{"compound": "carlfriesite (CaTe3O8)", "method": "HSE06", "computed E_gap [eV]": 3.7}
{"compound": "scheelite-type SrZnF4", "method": "HSE06", "computed E_gap [eV]": 7.6}